Simulation summary

compound  symmetry  system  theory  formation energy from the elements [eV per atom]  observed
HfFeCl6  P-31c  -  r2SCAN+U+rVV10  -1.8  -
ScMgKSe3  R3m  -  r2SCAN+rVV10  -1.7  -
Sn3RhRb  P63/mmc  -  r2SCAN+rVV10  -0.3  -
ScMn2Ca2O7  P1  -  r2SCAN+U  -2.8  -
RhLi7  Cmm2  -  DFT (r2SCAN)  0.0  -
MgNaSb  P63/mmc  -  HSEsol  -0.5  -
Bi3PbRb3  Cm  -  DFT (r2SCAN)  -0.4  -
Ni5Sr3Li2N4  Immm  -  DFT (r2SCAN)  -0.5  -
CdScSbTe  P3m1  -  hybrid DFT (HSE06)  -0.8  -
Be2Zn3O5  P21  -  DFT (PBE)  -1.9  -
cubic SrF2  Fm-3m  -  r2SCAN0  -4.3  formation enthalpy -1217.7 kJ/mol (298 K)
Pd2BaP2  P4/mmm  -  r2SCAN+rVV10  -0.9  -
Pd2NaKS4  C2/m  -  r2SCAN+rVV10  -0.8  -
Bi2InAu2  P63/mmc  no spin  DFT (r2SCAN)  0.0  -
IrRbS2  R-3m  -  DFT (PBE)  -0.7  -
Ir3Mo  Pmmn  -  DFT (r2SCAN)  -0.3  -
HfBe2Ba2O6  Immm  -  DFT (r2SCAN)  -3.2  -
ZrMnTlF7  Cmcm  -  r2SCAN+U  -3.4  -
Al2Ca4Li3H9  I4mm  -  DFT (r2SCAN)  -0.4  -
Zn2PtRh  Fm-3m  -  DFT (r2SCAN)  -0.6  -
Ga3Sc5Y  P6322  -  DFT (PBE)  -0.5  -
TlCsO2  P63/mmc  -  r2SCAN+rVV10  -1.1  -
ThHf2N2  R-3m  -  DFT (r2SCAN)  -1.4  -
3R-tantalum(IV) selenide  -  -  rev-vdW-DF2  -0.8  -